Compound  Symmetry  System  Method  Remark  Result
dried a-SiO2 with strained, exposed Si and 1.4 × 10¹⁴ free OH groups per cm²  -  band of the antisymmetric Hf-Cl stretch of Cl bonded to Hf (2 modes per cell) at the reacting site after the step O-H* + HfCl4 → O-HfCl3* + HCl, supercell cross-section 1.5 nm²  DFT-PBEsol  not checked against measurements; one small patch, and a learned potential made the glass; the product may have lower forms  IR intensity per cell with the field normal to the surface 45 km/mol
IGZO (InGaZnO4)  P2/m, No. 10  Rh atom occupying a Ga lattice site (Rh_Ga), ordered cation arrangement, net magnetization 0 μB (q = +2), 1 μB (q = +1)  DFT-HSE06  such barriers missed their lab check, and real ones can be far lower  nonradiative electron capture barrier in the Marcus approximation, charge state +2 before capture 0.38 eV; classical activation energy for hole capture at charge +1, from the CC diagram 0.05 eV; Eb (Marcus), hole capture, q = +1 0.05 eV
2×1 reconstruction of Si(100) with one OH and one H coadsorbed on each dimer and OH at the same end of every dimer in a row  -  MoO2Cl2 adsorbed on a full inhibitor layer of (dimethylamino)trimethylsilane (bound by SiMe3(NMe2) + H* → SiC3H9* + C2H7N; 3.4 per nm²), less one molecule per cell,, simulation cell cross-section 1.18 nm²  transition-state theory on optB88-vdW//r2SCAN+rVV10  not checked against measurements; with estimated vibrations  molecular desorption activation energy from the local Arrhenius slope at 400 °C 0.88 eV; log10 of the rate constant for non-dissociative desorption in s⁻¹ at 250 °C 9.6; log10 of the rate constant for non-dissociative desorption in s⁻¹ at 400 °C 11.5; log10 of the rate constant for non-dissociative desorption in s⁻¹ at 550 °C 12.7
clean (0001) surface of ruthenium  -  MoCl5 adsorbed, simulation cell cross-section 1.01 nm²  optB88-vdW//r2SCAN+rVV10  not checked against measurements  adsorption energy of the intact molecule, negative when bound -5.10 eV